Computed values

* bcc Mo Σ19 (116)[1-10] symmetric tilt grain boundary containing Ru, one solute per 0.61 nm² of boundary area: r²SCAN (remark: not checked against measurements) free-surface segregation energy from a substitutional site in bulk Mo (negative if bound) (solute left where the cleavage finds it) -1.07 eV